Relaxed structures from a DFT study of these cases:
- an N vacancy with added H near the interface of SiO2 on GaN(1-100)
- an N vacancy near the interface of SiO2 on GaN(1-100)

They can include metastable forms and reference structures, such as a clean host or a free molecule. Learned potentials proposed many of the starting structures, and made any amorphous part.

A periodic cell (Ga80H5N79O70Si35, charge +2), relaxed in r2SCAN:
269
Lattice="12.7344 0 0 0 10.3688 0 -0.7418 0.9081 25.2844" pbc="T T T"
N 10.844 4.705 0.535
Ga 10.869 2.729 0.617
Ga 1.37 2.793 0.646
N 4.545 4.832 0.602
Ga 10.906 7.933 0.64
Ga 1.367 8.04 0.606
N 10.824 9.887 0.631
N 1.435 10.026 0.58
N 7.681 4.62 0.723
N 1.354 4.748 0.657
Ga 7.713 8.011 0.675
Ga 4.565 2.879 0.769
Ga 4.519 8.051 0.756
N 4.594 10.008 0.798
Ga 7.702 2.699 0.929
N 7.67 9.973 0.89
Ga 12.494 0.24 1.469
Ga 12.459 5.432 1.493
N 12.489 2.188 1.565
Ga 6.127 5.432 1.638
Ga 9.289 5.375 1.592
Ga 2.939 5.481 1.559
N 9.312 7.32 1.626
N 12.521 7.383 1.588
Ga 9.315 0.211 1.703
Ga 2.96 0.285 1.658
N 2.95 2.236 1.653
N 9.366 2.154 1.732
N 2.901 7.42 1.655
N 6.126 7.372 1.659
Ga 6.117 0.267 1.805
N 6.079 2.206 1.813
Ga 12.486 2.836 3.395
N 2.942 4.823 3.413
N 12.48 4.798 3.364
Ga 9.316 7.991 3.448
Ga 12.501 8.027 3.407
N 12.498 9.988 3.36
Ga 9.336 2.834 3.512
Ga 2.938 2.868 3.465
N 6.117 4.814 3.487
N 9.308 4.785 3.45
Ga 2.919 8.039 3.47
Ga 6.126 8.014 3.486
N 9.319 9.944 3.516
N 2.939 9.995 3.476
Ga 6.116 2.866 3.577
N 6.118 9.961 3.587
Ga 10.932 0.247 4.347
Ga 1.327 0.271 4.332
Ga 10.916 5.441 4.333
Ga 1.332 5.45 4.314
Ga 7.733 0.249 4.42
Ga 4.513 0.269 4.418
N 1.333 2.224 4.362
N 4.505 2.221 4.437
N 7.737 2.206 4.439
N 10.934 2.201 4.4
Ga 7.725 5.444 4.38
Ga 4.512 5.462 4.373
N 1.332 7.4 4.39
N 4.514 7.406 4.405
N 7.725 7.387 4.407
N 10.924 7.389 4.374
Ga 1.34 2.869 6.182
Ga 4.525 2.875 6.238
Ga 7.728 2.866 6.243
Ga 10.91 2.864 6.206
N 1.342 4.823 6.181
N 4.525 4.827 6.228
N 7.722 4.818 6.235
N 10.906 4.818 6.197
Ga 4.524 8.05 6.228
Ga 7.718 8.044 6.227
Ga 10.915 8.045 6.194
Ga 1.348 8.052 6.206
N 1.341 10.007 6.19
N 4.523 9.999 6.247
N 10.914 9.997 6.205
N 7.721 9.993 6.257
Ga 2.929 0.283 7.106
Ga 6.118 0.277 7.13
Ga 9.321 0.28 7.107
Ga 12.497 0.28 7.099
N 2.925 2.235 7.128
N 12.492 2.231 7.134
Ga 2.923 5.473 7.112
Ga 6.122 5.469 7.124
Ga 9.323 5.465 7.117
Ga 12.495 5.468 7.099
N 9.328 7.414 7.138
N 6.129 2.233 7.155
N 9.323 2.234 7.166
N 2.929 7.421 7.166
N 6.117 7.418 7.166
N 12.501 7.417 7.157
Ga -0.247 2.894 8.933
Ga 2.95 2.895 8.929
Ga 9.324 8.071 8.948
N 2.947 10.018 8.949
Ga 6.131 2.889 8.965
Ga 9.3 2.895 8.979
N -0.242 4.843 8.966
N 2.922 4.846 8.972
N 6.125 4.843 8.985
N 9.325 4.844 8.99
Ga -0.217 8.066 8.973
Ga 2.943 8.071 8.995
Ga 6.105 8.07 8.989
N -0.241 10.022 8.961
N 6.114 10.017 8.97
N 9.3 10.024 8.962
N 1.346 2.244 9.828
Ga 1.38 10.659 9.816
Ga 7.694 10.687 9.846
Ga 10.885 10.684 9.799
N 4.54 2.243 9.863
N 7.713 2.275 9.946
N 10.902 2.263 9.907
Ga 1.336 5.516 9.875
Ga 4.519 5.498 9.87
Ga 7.717 5.477 9.864
Ga 10.925 5.489 9.87
N 7.74 7.423 9.873
N 10.911 7.435 9.909
Ga 4.525 10.653 9.88
N 4.511 7.444 9.968
N 1.37 7.454 9.974
Ga 1.411 2.929 11.592
Ga 7.739 8.124 11.643
Ga 4.545 2.907 11.656
Ga 10.875 2.895 11.721
N 1.321 4.893 11.719
N 4.522 4.865 11.692
Ga 11.086 8.129 11.707
N 1.389 10.027 11.685
N 4.5 10.019 11.707
N 7.685 10.053 11.664
N 10.881 10.069 11.686
Ga 7.673 2.897 11.793
N 10.903 4.847 11.782
N 7.75 4.858 11.773
Ga 1.186 8.088 11.844
Ga 4.494 8.082 11.822
Ga -0.219 10.735 12.265
N 2.947 2.279 12.509
Ga 9.324 5.634 12.475
N -0.186 2.22 12.553
N 9.305 2.239 12.64
N 6.205 7.408 12.587
Ga 9.261 10.68 12.57
N 6.082 2.212 12.738
Ga 2.946 5.495 12.669
Ga 6.098 5.463 12.652
N 9.395 7.537 12.701
Ga 6.086 10.612 12.662
Ga 2.954 10.665 12.701
Ga -0.216 5.121 12.819
N 3.005 7.431 13.087
H -0.396 7.466 13.472
H 9.331 2.492 13.63
O 12.136 6.618 13.953
Si 2.882 2.906 14.153
O 2.755 4.49 14.151
O 6.046 4.492 14.188
Si 6.257 8.023 14.239
O 6.01 9.601 14.183
O 9.12 9.902 14.179
H 2.809 10.292 14.162
Si 0.031 2.578 14.266
O -0.313 4.128 14.342
Si 9.123 8.321 14.316
Si 5.775 2.924 14.354
O 1.534 2.218 14.745
O 4.277 2.458 14.813
O 7.73 7.672 14.849
O 5.093 7.101 14.897
Si 3.508 7.53 14.878
O 11.738 1.597 15.051
O 10.147 5.4 15.259
O 10.364 7.982 15.285
Si 11.207 6.627 15.354
O 6.677 2.261 15.484
O 3.628 8.957 15.674
O 2.636 6.547 15.838
O 8.211 4.054 16.453
O 12.248 6.662 16.515
Si 11.5 1.926 16.639
Si 9.709 4.562 16.631
O 10.643 3.277 16.719
Si 7.411 2.694 16.851
O 8.305 1.389 17.1
O 0.205 2.263 17.259
Si 3.876 9.13 17.291
O 10.777 0.722 17.412
Si 2.757 6.376 17.482
O 0.408 8.955 17.598
O 2.739 10.213 17.698
O 9.911 5.555 17.858
Si 0.018 7.402 17.871
O 3.673 7.638 17.914
O 3.408 4.991 17.993
O 5.27 9.6 17.979
Si 9.355 0.885 18.198
O 6.56 3.059 18.157
O 1.31 6.493 18.203
Si 1.42 9.821 18.547
O 8.934 9.845 18.791
Si 0.523 2.292 18.854
O 11.527 7.362 18.901
O 1.746 3.266 19.085
O 0.813 0.757 19.249
Si 10.213 6.457 19.174
O 9.466 2.076 19.297
O 4.294 2.836 19.301
Si 3.162 3.974 19.253
O 8.895 7.339 19.433
Si 5.859 2.548 19.529
Si 5.608 9.835 19.583
O 6.13 0.982 19.731
O 11.979 2.834 19.668
O 1.851 8.785 19.681
Si 8.478 8.814 19.95
O 6.858 8.91 20.09
Si 10.665 2.231 20.393
O 10.599 5.532 20.42
O 4.249 9.662 20.474
O 3.149 4.73 20.672
O 11.001 11.104 20.849
O 6.435 3.271 20.859
Si 2.949 8.743 20.859
O 3.539 7.271 20.958
O 5.561 5.695 21.186
O 8.252 5.083 21.347
O 9.353 9.106 21.292
Si 3.967 5.841 21.489
O 10.171 3.228 21.556
Si 6.721 4.655 21.64
Si 9.826 4.809 21.632
O 12.024 8.871 21.835
Si 10.714 9.841 21.815
O 2.047 9.095 22.137
Si 0.573 9.225 22.802
O 10.374 5.437 23.033
O 3.536 5.73 23.061
O 0.306 10.818 23.093
O 6.615 4.654 23.257
O 10.532 10.469 23.285
O 2.609 0.887 23.815
O 8.195 11.027 23.805
O 5.41 11.065 23.865
O 8.264 6.571 23.954
O 5.618 6.851 24.136
Si 1.069 1.268 24.23
Si 9.854 6.4 24.227
O 0.551 8.38 24.173
Si 9.719 1.046 24.273
O 0.743 2.829 24.335
Si 6.872 5.867 24.283
Si 4.023 6.605 24.328
O 10.041 2.615 24.381
O 10.429 7.876 24.38
Si 6.843 1.153 24.528
Si 4.01 1.3 24.471
O 4.061 2.894 24.516
O 3.432 8.076 24.48
H 7.06 8.724 24.454
O 6.956 2.722 24.664
H 0.626 6.017 24.981

A periodic cell (Ga80H5N79O70Si35, charge +2), relaxed in r2SCAN:
269
Lattice="12.7344 0 0 0 10.3688 0 -0.7418 0.9081 25.2844" pbc="T T T"
N 10.846 4.709 0.52
Ga 10.865 2.734 0.622
N 4.541 4.832 0.603
Ga 10.9 7.939 0.647
Ga 1.362 8.04 0.605
N 10.818 9.893 0.64
N 1.43 10.026 0.583
Ga 1.366 2.793 0.653
N 7.68 4.62 0.723
N 1.351 4.748 0.66
Ga 7.709 8.012 0.679
Ga 4.561 2.879 0.774
Ga 4.516 8.051 0.761
N 4.589 10.008 0.805
Ga 7.697 2.7 0.935
N 7.666 9.974 0.895
Ga 12.489 0.24 1.476
Ga 12.455 5.433 1.493
N 12.484 2.189 1.57
Ga 6.125 5.43 1.641
Ga 9.289 5.375 1.588
Ga 2.936 5.48 1.563
N 9.308 7.32 1.63
N 12.517 7.383 1.589
Ga 9.309 0.213 1.711
Ga 2.954 0.283 1.663
N 2.946 2.235 1.659
N 9.362 2.156 1.737
N 2.896 7.419 1.657
N 6.123 7.371 1.663
Ga 6.113 0.266 1.811
N 6.074 2.206 1.819
Ga 12.48 2.834 3.401
N 2.938 4.82 3.418
N 9.303 4.784 3.45
N 12.473 4.796 3.366
Ga 12.496 8.024 3.411
N 12.491 9.985 3.366
Ga 9.33 2.833 3.518
Ga 2.933 2.865 3.472
N 6.113 4.811 3.49
Ga 2.913 8.036 3.474
Ga 6.123 8.011 3.491
Ga 9.309 7.987 3.453
N 9.313 9.941 3.522
N 2.933 9.993 3.481
Ga 6.111 2.863 3.584
N 6.114 9.958 3.593
Ga 1.32 0.267 4.339
Ga 1.326 5.447 4.319
Ga 10.909 5.438 4.337
Ga 7.728 0.244 4.429
Ga 10.925 0.243 4.354
Ga 4.507 0.265 4.424
N 1.327 2.221 4.368
N 4.499 2.217 4.444
N 7.732 2.202 4.447
N 10.928 2.197 4.406
Ga 7.72 5.44 4.386
Ga 4.509 5.458 4.378
N 1.326 7.397 4.394
N 4.511 7.402 4.406
N 7.72 7.383 4.415
N 10.917 7.385 4.377
Ga 1.332 2.864 6.189
Ga 4.519 2.869 6.245
Ga 10.902 2.857 6.213
N 1.335 4.817 6.187
N 4.522 4.82 6.233
N 7.715 4.811 6.242
N 10.896 4.811 6.202
Ga 1.34 8.045 6.211
Ga 4.521 8.044 6.23
Ga 7.713 8.037 6.237
Ga 10.905 8.037 6.199
N 1.333 10.001 6.197
N 10.906 9.99 6.212
Ga 7.723 2.859 6.252
N 4.518 9.993 6.252
N 7.716 9.986 6.265
Ga 2.922 0.276 7.109
Ga 6.112 0.269 7.137
Ga 9.315 0.269 7.12
Ga 12.488 0.271 7.108
N 2.916 2.228 7.134
N 12.485 2.224 7.142
Ga 2.92 5.467 7.114
Ga 6.117 5.462 7.137
Ga 9.314 5.458 7.125
Ga 12.485 5.462 7.103
N 6.123 2.226 7.163
N 9.318 2.224 7.176
N 2.928 7.415 7.161
N 6.111 7.41 7.175
N 9.32 7.406 7.15
N 12.49 7.409 7.157
Ga -0.26 2.885 8.941
Ga 2.941 2.885 8.934
Ga 6.125 2.88 8.972
Ga 9.293 2.879 8.99
N -0.253 4.834 8.974
N 2.921 4.834 8.973
N 6.117 4.834 9.003
N 9.312 4.828 8.998
Ga -0.238 8.053 8.977
Ga 2.941 8.065 8.989
Ga 6.1 8.057 9.002
Ga 9.32 8.056 8.97
N -0.251 10.012 8.969
N 2.939 10.014 8.952
N 6.109 10.006 8.977
N 9.293 10.012 8.975
N 1.333 2.241 9.842
Ga 1.37 10.652 9.819
Ga 10.877 10.655 9.825
N 4.532 2.232 9.868
N 10.897 2.244 9.926
Ga 1.336 5.519 9.858
Ga 4.508 5.488 9.886
Ga 7.712 5.467 9.884
Ga 10.907 5.486 9.869
N 1.37 7.449 9.936
N 7.73 7.412 9.887
N 10.898 7.423 9.933
Ga 4.519 10.639 9.881
Ga 7.687 10.673 9.859
N 7.704 2.264 9.957
N 4.502 7.432 9.976
Ga 1.394 2.95 11.593
Ga 4.541 2.892 11.657
Ga 10.851 2.894 11.728
N 4.504 4.847 11.719
N 1.313 4.907 11.716
Ga 7.743 8.108 11.663
N 1.372 10.028 11.689
N 4.494 10.003 11.704
N 7.678 10.041 11.676
N 10.881 10.045 11.72
Ga 7.668 2.888 11.801
N 7.75 4.848 11.796
N 10.883 4.828 11.795
Ga 1.057 8.078 11.797
Ga 4.479 8.062 11.836
Ga 11.148 8.075 11.789
Ga -0.23 10.741 12.27
N 2.93 2.266 12.503
Ga 9.319 5.637 12.528
N -0.203 2.247 12.595
N 6.196 7.398 12.6
Ga 9.255 10.657 12.586
N 6.072 2.199 12.743
N 9.294 2.222 12.652
Ga -0.246 5.342 12.717
Ga 2.934 5.493 12.689
Ga 6.095 5.457 12.663
N 9.38 7.54 12.721
Ga 2.946 10.63 12.687
Ga 6.079 10.594 12.664
N 3.027 7.402 13.115
H 9.313 2.475 13.642
O 12.004 6.706 13.803
Si 2.879 2.843 14.143
O 2.613 4.43 14.17
O 6.021 4.482 14.199
O 5.986 9.594 14.189
O 9.115 9.899 14.204
H 2.834 10.299 14.161
Si 0.072 2.543 14.275
Si 6.245 8.016 14.252
Si 9.112 8.316 14.347
Si 5.777 2.911 14.354
O 0.037 4.212 14.387
H 0.959 4.515 14.649
O 1.545 2.13 14.768
O 4.272 2.466 14.819
O 5.098 7.094 14.934
Si 3.511 7.513 14.878
O 7.711 7.672 14.866
O 11.652 1.785 15.081
O 10.178 5.354 15.171
Si 11.229 6.638 15.213
O 10.304 7.943 15.353
O 6.658 2.233 15.49
O 3.603 8.941 15.673
O 2.641 6.51 15.829
O 8.214 4.044 16.354
O -0.474 6.616 16.41
Si 9.679 4.629 16.581
Si 11.487 2.043 16.701
Si 7.424 2.704 16.827
O 10.657 3.396 16.85
O 8.336 1.416 17.09
O 0.227 2.338 17.255
Si 3.86 9.121 17.287
O 10.8 0.8 17.44
Si 2.739 6.366 17.478
O 0.414 8.925 17.534
O 2.725 10.208 17.691
O 9.773 5.673 17.772
Si -0.01 7.373 17.771
O 3.649 7.629 17.912
O 3.379 4.977 17.99
O 5.256 9.593 17.969
O 6.6 3.092 18.146
Si 9.362 0.921 18.213
O 1.275 6.471 18.162
Si 1.395 9.792 18.513
O 11.496 7.364 18.801
O 8.941 9.877 18.795
Si 0.531 2.284 18.861
O 1.778 3.21 19.134
Si 10.168 6.495 19.112
O 0.758 0.726 19.193
O 9.454 2.102 19.323
O 4.328 2.869 19.294
Si 3.169 3.974 19.265
Si 5.89 2.572 19.513
O 8.879 7.384 19.457
Si 5.593 9.855 19.568
O 6.13 1 19.693
O 11.986 2.836 19.666
O 1.832 8.775 19.663
Si 8.467 8.858 19.96
O 6.846 8.945 20.092
O 10.571 5.534 20.331
Si 10.667 2.258 20.405
O 4.228 9.686 20.451
O 3.144 4.748 20.671
O 6.466 3.281 20.85
Si 2.934 8.753 20.839
O 11.002 0.767 20.871
O 3.547 7.291 20.954
O 5.559 5.697 21.182
O 8.252 5.119 21.337
O 9.334 9.155 21.305
Si 3.967 5.858 21.488
O 10.189 3.274 21.556
Si 6.73 4.668 21.634
Si 9.832 4.854 21.593
O 12.009 8.885 21.834
Si 10.707 9.866 21.826
O 2.034 9.104 22.119
Si 0.564 9.233 22.797
O 10.387 5.502 22.983
O 3.532 5.742 23.058
O 0.305 10.827 23.091
O 6.622 4.656 23.251
O 10.535 10.481 23.302
O 2.605 0.884 23.821
O 8.191 11.032 23.812
O 5.405 11.065 23.871
O 8.262 6.572 23.953
O 5.617 6.848 24.136
Si 1.065 1.269 24.235
Si 9.856 6.416 24.213
O 0.549 8.388 24.168
Si 9.713 1.054 24.284
O 0.741 2.832 24.341
Si 6.872 5.865 24.282
Si 4.021 6.609 24.329
O 10.033 2.623 24.385
O 10.42 7.894 24.382
Si 6.838 1.155 24.534
Si 4.005 1.299 24.477
O 4.054 2.894 24.521
O 3.432 8.08 24.483
H 7.056 8.725 24.457
O 6.945 2.724 24.669
H 0.625 6.012 24.984

A periodic cell (Ga80H5N79O70Si35, charge +2), relaxed in r2SCAN:
269
Lattice="12.7344 0 0 0 10.3688 0 -0.7418 0.9081 25.2844" pbc="T T T"
N 10.844 4.718 0.512
Ga 10.866 2.743 0.607
Ga 1.367 2.804 0.64
N 4.544 4.848 0.614
Ga 10.901 7.948 0.634
Ga 1.362 8.05 0.604
N 10.82 9.902 0.629
N 1.433 10.035 0.575
N 7.678 4.632 0.718
N 1.353 4.759 0.653
Ga 7.705 8.025 0.663
Ga 4.561 2.893 0.768
Ga 4.516 8.069 0.761
N 4.591 10.023 0.796
Ga 7.698 2.712 0.922
N 7.666 9.988 0.883
Ga 12.491 0.251 1.463
Ga 12.454 5.442 1.481
N 12.485 2.2 1.558
Ga 6.127 5.444 1.641
Ga 9.288 5.386 1.577
Ga 2.935 5.492 1.562
N 9.303 7.331 1.611
N 12.515 7.393 1.581
Ga 9.309 0.225 1.696
Ga 2.956 0.297 1.654
N 2.946 2.248 1.65
N 9.362 2.167 1.724
N 2.897 7.432 1.654
N 6.124 7.385 1.655
Ga 6.115 0.28 1.801
N 6.076 2.219 1.81
Ga 12.478 2.845 3.389
N 2.936 4.831 3.415
N 9.299 4.795 3.439
N 12.472 4.806 3.357
Ga 9.3 7.999 3.431
Ga 12.493 8.035 3.398
N 12.49 9.997 3.355
Ga 9.327 2.844 3.505
Ga 2.932 2.877 3.463
N 6.111 4.823 3.487
Ga 2.913 8.049 3.466
Ga 6.12 8.025 3.48
N 2.933 10.005 3.473
N 9.307 9.953 3.508
Ga 6.11 2.875 3.575
N 6.111 9.971 3.582
Ga 1.319 0.279 4.326
Ga 10.921 0.256 4.337
Ga 10.905 5.447 4.322
Ga 1.323 5.458 4.309
N 10.907 7.394 4.35
Ga 4.507 0.278 4.415
Ga 7.725 0.257 4.418
N 1.325 2.232 4.358
N 4.499 2.23 4.436
N 7.73 2.213 4.437
N 10.925 2.208 4.392
Ga 4.508 5.47 4.373
Ga 7.718 5.451 4.378
N 1.325 7.407 4.38
N 4.51 7.413 4.399
N 7.715 7.394 4.401
Ga 1.332 2.876 6.178
Ga 4.519 2.881 6.237
Ga 7.718 2.87 6.243
Ga 10.895 2.868 6.199
N 1.334 4.829 6.178
N 4.521 4.832 6.229
N 7.71 4.822 6.232
N 10.889 4.82 6.188
Ga 7.7 8.049 6.221
Ga 10.882 8.049 6.161
Ga 1.341 8.057 6.191
Ga 4.519 8.056 6.22
N 1.331 10.013 6.186
N 4.515 10.005 6.244
N 10.895 10.002 6.194
N 7.706 9.998 6.255
Ga 2.921 0.289 7.099
Ga 6.107 0.281 7.134
Ga 9.306 0.283 7.106
Ga 12.479 0.288 7.082
N 2.916 2.24 7.127
N 12.481 2.237 7.126
Ga 2.917 5.479 7.108
Ga 6.116 5.471 7.133
Ga 9.308 5.466 7.116
Ga 12.479 5.463 7.086
N 9.305 7.416 7.125
N 12.472 7.412 7.095
N 6.12 2.237 7.16
N 9.312 2.235 7.165
N 2.927 7.428 7.152
N 6.104 7.42 7.174
Ga 2.944 2.899 8.927
Ga 12.466 2.898 8.927
Ga 9.288 8.068 8.938
Ga 12.438 8.063 8.88
N -0.263 10.022 8.942
N 2.937 10.027 8.948
Ga 6.125 2.89 8.972
Ga 9.289 2.891 8.981
N -0.26 4.844 8.958
N 2.921 4.85 8.969
N 6.121 4.845 8.999
N 9.305 4.839 8.986
Ga 2.942 8.082 8.977
Ga 6.095 8.067 9
N 6.1 10.015 8.977
N 9.279 10.024 8.96
N 1.333 2.264 9.825
N 1.332 7.445 9.833
Ga 1.36 10.686 9.786
Ga 10.865 10.676 9.805
N 4.531 2.239 9.868
N 10.891 2.258 9.906
Ga 1.325 5.507 9.858
Ga 4.512 5.492 9.881
Ga 7.717 5.473 9.892
Ga 10.902 5.488 9.871
N 7.718 7.421 9.891
N 10.865 7.432 9.877
Ga 4.515 10.649 9.887
Ga 7.681 10.684 9.858
N 7.702 2.274 9.956
N 4.491 7.443 9.999
Ga 0.731 8.174 11.488
Ga 1.398 2.951 11.595
N 1.341 10.015 11.648
Ga 4.542 2.887 11.665
Ga 10.874 2.917 11.717
N 1.337 4.932 11.725
N 4.535 4.854 11.703
Ga 7.761 8.114 11.669
Ga 11.032 8.088 11.736
N 4.496 10.003 11.723
N 7.676 10.047 11.677
N 10.861 10.062 11.691
Ga 7.678 2.899 11.805
N 7.774 4.859 11.809
N 10.906 4.85 11.768
Ga 4.579 8.081 11.85
Ga -0.252 10.76 12.273
N -0.191 2.238 12.545
N 2.931 2.244 12.503
N 9.308 2.248 12.643
Ga 9.361 5.624 12.56
N 6.238 7.39 12.647
Ga 9.256 10.692 12.572
N 6.08 2.201 12.746
Ga 2.968 5.429 12.698
Ga 6.121 5.44 12.674
N 9.391 7.549 12.712
Ga 2.919 10.626 12.681
Ga 6.09 10.605 12.682
Ga -0.22 5.23 12.834
N 3.276 7.321 13.338
H 2.383 7.821 13.308
H 9.339 2.494 13.634
O 12.038 6.748 13.731
H 2.757 10.163 14.125
Si 2.872 2.848 14.159
O 2.768 4.433 14.173
O 5.973 4.469 14.202
O 6.035 9.587 14.202
O 9.168 9.936 14.191
Si 0.031 2.607 14.255
O -0.253 4.164 14.326
Si 6.363 8.026 14.296
Si 9.212 8.357 14.345
Si 5.753 2.894 14.366
O 1.519 2.169 14.736
O 4.264 2.377 14.808
O 7.832 7.707 14.889
O 11.723 1.636 15.032
O 10.13 5.446 15.138
O 5.338 7.055 15.093
Si 3.763 7.401 15.11
Si 11.299 6.645 15.166
O 10.435 8.003 15.311
O 6.659 2.253 15.501
O 3.74 8.88 15.777
O 2.863 6.399 15.985
O 8.172 4.096 16.405
O -0.407 6.592 16.369
Si 9.679 4.627 16.522
Si 11.48 1.996 16.612
O 10.59 3.324 16.636
Si 7.419 2.719 16.845
O 8.344 1.431 17.075
O 0.173 2.39 17.234
O 10.802 0.783 17.417
Si 3.917 9.121 17.393
O 0.484 8.89 17.495
Si 2.825 6.337 17.636
Si 0.044 7.342 17.737
O 2.768 10.21 17.727
O 9.881 5.596 17.765
O 3.685 7.646 18.052
O 5.312 9.604 18.05
Si 9.373 0.929 18.193
O 6.576 3.023 18.175
O 3.48 4.986 18.202
O 1.313 6.443 18.189
Si 1.404 9.794 18.5
Si 0.502 2.296 18.823
O 11.547 7.347 18.764
O 8.93 9.9 18.797
O 0.715 0.727 19.123
O 1.779 3.184 19.109
Si 10.221 6.479 19.078
O 9.473 2.119 19.293
O 4.318 2.753 19.353
Si 3.183 3.884 19.367
O 8.928 7.385 19.37
Si 5.894 2.518 19.562
O 11.994 2.854 19.68
O 1.812 8.813 19.688
Si 5.638 9.809 19.657
O 6.156 0.958 19.828
Si 8.512 8.835 19.94
O 6.897 8.89 20.136
O 10.586 5.562 20.342
Si 10.665 2.272 20.396
O 4.271 9.557 20.517
O 3.151 4.572 20.82
Si 2.921 8.685 20.849
O 10.992 0.78 20.871
O 6.464 3.297 20.861
O 3.395 7.161 20.905
O 5.519 5.704 21.199
O 8.237 5.158 21.313
O 9.386 9.111 21.282
O 10.158 3.29 21.536
Si 3.922 5.794 21.522
Si 6.72 4.694 21.628
Si 9.816 4.873 21.578
O 12.035 8.889 21.824
Si 10.729 9.865 21.815
O 2.056 9.062 22.146
Si 0.58 9.223 22.801
O 10.367 5.503 22.979
O 3.512 5.745 23.098
O 0.319 10.819 23.086
O 6.636 4.677 23.246
O 10.539 10.475 23.293
O 2.611 0.898 23.811
O 8.195 11.042 23.8
O 5.408 11.081 23.859
O 8.259 6.604 23.959
O 5.613 6.862 24.137
Si 1.07 1.275 24.225
Si 9.853 6.428 24.205
O 0.545 8.383 24.174
Si 9.72 1.058 24.269
O 0.74 2.836 24.331
Si 6.872 5.886 24.279
Si 4.02 6.626 24.346
O 10.044 2.627 24.372
O 10.43 7.9 24.373
H 7.038 8.747 24.441
Si 6.842 1.168 24.52
Si 4.01 1.314 24.468
O 4.058 2.909 24.515
O 3.433 8.097 24.487
O 6.95 2.738 24.656
H 0.63 6.029 24.978
